Task: estimate the PBE0-D3(BJ)//ωB97X-D3(BJ) result for the reactant complex of the gas-phase protolysis MoO2Cl2 + (CH3)2NNH2 → MoO2(CH3N(CH3)NH)Cl + HCl (multiplicity: singlet) (remark: not checked against measurements).
Answer: relative enthalpy at 298 K (vs. separated reactants) -84.9 kJ mol⁻¹

Q: What does PBE0-D3(BJ) give for the gas-phase reaction ZnEt2 + NH3 → ZnEt(NH2) + C2H6 (remark: not checked against measurements; the barrier from the reactants' complex may be much higher)?
A: The Δ‡H (one step, 298 K, from separated reactants) is 95.2 kJ mol⁻¹ and the Eyring activation entropy of one step at 298 K and 1 bar, with separated reactants as reference is -143 J/(mol K).

Q: What does r²SCAN+rVV10 give for cubic rocksalt (B1) AlN with 4.17% dysprosium substitution on the cation sublattice (cell and ions relaxed to zero stress, single Al<sub>46</sub>Dy<sub>2</sub>N<sub>48</sub> SQS cell) (remark: not checked against measurements)?
A: The lattice constant a is 4.087 angstrom.

Q: What does HSE give for an Au<sub>Hf</sub> center in monoclinic hafnium dioxide in P2<sub>1</sub>/c (charge -2, spin 1/2, about C1 symmetry, nucleus: O with 2 Hf at 1.98 to 2.10 Å and 1 Au at 2.06 Å, 2.06 Å from the atom with the most spin)?
A: The ¹⁷O principal hyperfine coupling constant (smallest in magnitude) is -44.9 MHz, the ¹⁷O principal hyperfine coupling constant (middle by magnitude) is -45.1 MHz, the principal component of A(¹⁷O) with the largest absolute value is -91.4 MHz and the A<sub>iso</sub>^core(¹⁷O) is 12.2 MHz.

Q: What does PBE0-D3(BJ) give for the gas-phase reaction BiBr → Bi + Br (remark: not checked against measurements; spin-orbit coupling is treated only roughly)?
A: The bond dissociation enthalpy (BDE) at 298 K is 257.6 kJ mol⁻¹ and the reaction entropy at a temperature of 298 K and a pressure of 1 bar is 96 J/(mol K).

Q: What does r²SCAN with HSE06 band edges give for a Ga<sub>Si</sub> center in silicon (Si) (remark: this method missed its lab check)?
A: The most positive thermodynamically stable charge state is 0.00 e and the minimum stable charge state is -1 e.

Q: What does RPBE-D3//r²SCAN+rVV10 give for Zr(NEtMe)4 adsorbed on bare bixbyite Y2O3(111) (0.52 intact molecules per nm²) (remark: not checked against measurements)?
A: The adsorption energy E<sub>ads</sub> (negative = exothermic) is -2.93 eV.

Task: estimate the HSE result for the N<sub>O</sub>–v<sub>Mg</sub> complex in magnesia (MgO) (most stable configuration of each charge state) (remark: the supercell may bias an open shell's anisotropy; not checked against measurements).
Answer: thermodynamic transition level ε(-1/-2) relative to the valence band maximum at a hydrostatic volumetric strain of -1.5% 2.268 eV, thermodynamic transition level ε(-1/-2) relative to the valence band maximum at a hydrostatic volumetric strain of +1.5% 2.201 eV, thermodynamic transition level -1/-2 above the valence band edge for -2% biaxial strain on (001), in the most stable defect orientation 2.257 eV, thermodynamic transition level -1/-2 above the valence band edge for +2% biaxial strain on (001), in the most stable defect orientation 2.167 eV, Fermi level above E<sub>V</sub> at which the stable charge state changes between -1 and -2, for the lowest-energy defect orientation at -1% strain under uniaxial stress along [110] 2.228 eV and Fermi level above E<sub>V</sub> at which the stable charge state changes between -1 and -2, for the lowest-energy defect orientation at +1% strain under uniaxial stress along [110] 2.218 eV

Q: What does GGA-PBEsol give for non-polar orthorhombic (Pbcn) HfO2 with Al on 6.25% of the cation sites, compensating vacancies on 1.56% of the O sites and uncompensated vacancies on 1.56% of the O sites (cell and ions relaxed to zero stress, single Hf<sub>30</sub>Al<sub>2</sub>O<sub>62</sub> SQS cell) (remark: not checked against measurements)?
A: The total energy difference with respect to the polar Pca2_1 polymorph is 72.1 meV per formula unit.

Q: What does transition-state theory with Eckart tunneling on PW6B95-D3(BJ)//ωB97X-D3(BJ) give for gas-phase ligand exchange between MoO<sub>2</sub>Br<sub>2</sub> and SiCl<sub>4</sub> to form MoO<sub>2</sub>BrCl and SiBrCl<sub>3</sub> (remark: not checked against measurements)?
A: The base-10 logarithm of the limiting high-pressure rate constant k<sub>∞</sub> in cm³ molecule⁻¹ s⁻¹ at 100 °C is -32.4, the base-10 logarithm of the limiting high-pressure rate constant k<sub>∞</sub> in cm³ molecule⁻¹ s⁻¹ at 200 °C is -28.7, the base-10 logarithm of the limiting high-pressure rate constant k<sub>∞</sub> in cm³ molecule⁻¹ s⁻¹ at 300 °C is -26.3 and the base-10 logarithm of the limiting high-pressure rate constant k<sub>∞</sub> in cm³ molecule⁻¹ s⁻¹ at 400 °C is -24.6.

Q: What does r²SCAN give for the v<sub>Ga</sub>–H<sub>i</sub> complex in gallium(III) phosphide (GaP) (most stable configuration of each charge state) (remark: not checked against measurements)?
A: The trace of the relaxation volume tensor for q = -1, E<sub>F</sub> at the VBM is -5.5 Å^3, the charge-state -1 relaxation volume, Fermi level pinned to the conduction band edge is -2.4 Å^3, the min. slope of formation energy vs. (001) biaxial tensile strain across orientational variants of the defect, q = -1, E<sub>F</sub> = VBM is 6 meV/%, the (dE_f/dε_∥)_max over orientations, (001) biaxial strain, tension positive, q = -1, E<sub>F</sub> = E<sub>VBM</sub> is 49 meV/%, the strain sensitivity of the defect formation energy under [110] uniaxial tensile stress, signed minimum over orientations (q = -1, Fermi level at VBM) is -15 meV/% and the upper limit over orientations of the formation energy vs. tensile strain slope, uniaxial stress along [110], charge -1, Fermi energy at the valence band edge is 39 meV/%.

Task: estimate the r²SCAN+rVV10 result for the band of the bend of NH bonded to two Si (mixed with the antisymmetric Si-N stretch of NH bonded to two Si; the higher in wavenumber of 2 such; 9 modes per cell) on β-phase Si<sub>3</sub>N<sub>4</sub> (0001) surface with areal densities of 6.0 NH<sub>2</sub>/nm² and 6.0 NH/nm² (cell area 1.5 nm²) (remark: such values missed their lab check in r2SCAN+rVV10).
Answer: harmonic band position averaged over modes with intensities as weights 1212 cm-1 and ν̃_harm with H replaced by ²H 1043 cm-1

Q: What does r²SCAN give for a single zirconium atom adsorbed on the Si/Zr-terminated (001) face of ZrSi in the CrB structure (non-reconstructed surface) (remark: not checked against measurements; its lowest form is Zr on Si's site plus Si adatom; uses lower magnetic states in which it wasn't relaxed; this ideal face wouldn't be stable in equilibrium)?
A: The ν<sub>0</sub> across [100] from the Vineyard formula is 140 THz and the magnitude of the imaginary frequency at the saddle point, across [100] is 2.7 THz.

Task: estimate the r²SCAN result for polar orthorhombic (Pca21) ZrO2 with Ca on 3.12% of the cation sites and compensating vacancies on 1.56% of the O sites (stress-free, one quasi-random Zr31CaO63 cell, single domain, axis 1 the long one and 3 along the polarization as counted from fluorite) (remark: not checked against measurements).
Answer: piezoelectric tensor element e33 -1.29 C/m², piezoelectric tensor element e31 -1.59 C/m², piezoelectric tensor element e32 -1.83 C/m², piezoelectric tensor element e15 -0.26 C/m² and piezoelectric tensor element e24 0.69 C/m²

Q: What does rev-vdW-DF2 give for the reaction Cu(cod)* → Cu(cyclo[CH2CH2CHCHCH2CHCHCH])* + H* on Cu(111) (cod: 1,5-cyclooctadiene) (remark: this method missed its lab check; the barrier may be too low, as DFT didn't follow the whole path)?
A: The forward barrier E<sub>a</sub>,fwd, referenced to the adsorbed reactant is 1.35 eV.

Q: What does B2GP-PLYP-D3(BJ)//ωB97X-D3(BJ) give for gaseous ZnFBr (name: bromofluorozinc)?
A: The vertical ionization energy is 11.26 eV.

Task: estimate the LAK on r²SCAN geometries result for an O atom (bonded to 3 In and 1 Ga; to 1 In, 1 Ga and 1 Zn without the defect; 3.68 Å from the defect) at interstitial H (charge -1; as a hydroxyl; nearest metals Zn at 2.6 Å, In at 2.7 Å, In at 2.7 Å, Ga at 3.0 Å and Ga at 3.3 Å) in low-density a-InGaZnO<sub>4</sub> (ρ = 5.24 g/cm³) (remark: such values missed their lab check; a learned potential made the glass; metals trap two of the electrons, and in HSE06 such forms are almost never as stable as charge +1; includes a lasting rearrangement of the glass).
Answer: NQCC C_Q for ¹⁷O -2.92 MHz

Task: estimate the scalar-relativistic r²SCAN result for the cobalt–palladium neutral-atom pair in isolation (lowest state identified, atoms colliding head-on, vs. initial relative kinetic energy) (remark: not checked against measurements).
Answer: turning-point distance for a collision energy of 1000 eV 0.605 angstrom and turning-point distance for a collision energy of 3000 eV 0.431 angstrom

Q: What does LAK on r²SCAN geometries give for Si-doped InGaZnO<sub>4</sub> (R3m, 25% of Zn sites substituted, 3.1×10²¹ cm⁻³) (Ga and Zn on separate crystal planes, periodically arranged neutral dopants, cell fixed to the undoped r2SCAN one, spin-orbit interaction omitted) (remark: not checked against measurements; the valence band edge is ill-defined)?
A: The doping shift ΔE<sub>v</sub> of the lowest-energy component of the split VB edge is -1.181 eV, the SW of the lowest VBM sublevel is 18 %, the energy shift upon doping of the second-lowest component of the split valence band maximum is -0.419 eV and the spectral weight (SW) of the second lowest of the levels split from the top of the valence band is 28 %.

Q: What does RPBE//rev-vdW-DF2 give for the reaction Rh(CH3C(O)CC(CH3)O)(acac)2* → Rh(acac)2* + CH3C(O)CC(CH3)O* on Al/Rh-terminated RhAl(110) (acac: acetylacetonate) (remark: this method puts whole depositions too far uphill; the surface itself rearranges; close to its periodic image, so may depend on the cell's size)?
A: The energy of reaction with all species adsorbed separately is -0.32 eV.

Q: What does r²SCAN-D4//ωB97X-D3(BJ) give for the gas-phase dissociation ZrF4(SMe2) → ZrF3(SMe2) + F (remark: not checked against measurements)?
A: The dissociation energy at 0 K is 6.70 eV.

Task: estimate the a collision-limit estimate on CCSD(T)//PBE0-D3(BJ) result for the gas-phase reaction LaCp2(NCO) → LaCp2 + NCO (remark: not checked against measurements; a large T1 diagnostic).
Answer: upper-bound log10 k(p→∞) at 200 °C, with k in s⁻¹ -40.1, upper-bound log10 k(p→∞) at 300 °C, with k in s⁻¹ -30.0 and upper-bound log10 k(p→∞) at 400 °C, with k in s⁻¹ -23.0

Task: estimate the LAK on r²SCAN geometries result for a Zn atom (bonded to 4 O at 1.93 to 2.04 Å) (the higher in coupling of 2 such) in amorphous oxide of In and Zn in the atomic ratio 1:3 (defect-free quenched configuration #4) (remark: such values missed their lab check; a learned potential made the glass).
Answer: QCC C_Q for Zn-67 22.6 MHz

Q: What does PBEsol on rescaled r²SCAN geometries give for decohesion at a (111) layer of interstitial hydrogen atoms in iridium (Ir) in Fm-3m (3.91 H atoms/nm² (1 per 4 primitive surface cells), charge-neutral supercell, cleaved between atomic layers 2.22 Å apart)?
A: The segregation energy per H atom from the bulk to the relaxed fracture surface (negative for an embrittler) is -1.45 eV and the relaxed (W<sub>sep</sub> − W<sub>sep</sub>,pure)/W<sub>sep</sub>,pure is -17.1 %.